Computed values

At the HSE06 on r2SCAN geometries level, an O atom (bonded to 2 In and 1 Ga; 3.15 Å from the defect) at interstitial H (charge -1; as H on metal; nearest metals In at 1.8 Å, Zn at 2.1 Å, Ga at 2.7 Å, Zn at 3.1 Å and Ga at 3.5 Å) in amorphous In-Ga-Zn-O (In:Ga:Zn = 3:2:1) (remark: such values missed their lab check; a learned potential made the glass; usually not the lowest form at this charge) shows an oxygen-17 quadrupolar coupling C_Q of 5.90 MHz.
According to r2SCAN with semicore states, a Zn atom (bonded to 4 O at 1.98 to 2.05 Å) (the lower in coupling of 2 such) in amorphous oxide of In and Zn in the atomic ratio 1:3 (defect-free, quenched sample 7) (remark: such values missed their lab check; a learned potential made the glass) has a ⁶⁷Zn quadrupole coupling C_Q (eQV_zz/h) of 23.1 MHz.
According to DFT-r2SCAN, an O atom (bonded to 4 In; 3.43 Å from the defect) at an O vacancy holding one H (charge +1; as H on metal; the missing O was bonded to 4 In; nearest metals In at 2.1 Å, In at 2.1 Å, In at 2.4 Å, In at 2.5 Å and In at 3.5 Å) in a-In2O3 (remark: not checked against measurements; a learned potential made the glass; without the cell's charged background, about 0.2 eV higher per unit of positive charge; with the core hole its sign may differ) has an O 1s binding energy shift without final-state effects, relative to the O average in the defect-free film of 0.03 eV and an O 1s binding energy shift in the initial-state approximation, relative to the same atom without the defect of 0.01 eV.
At the RPBE//rev-vdW-DF2 level, Rh(CH2CHCH2)3 adsorbed on Rh(111) (remark: the same calculation in rev-vdW-DF2 missed its lab check) shows an adsorbate binding energy (negative = attractive) of 0.42 eV.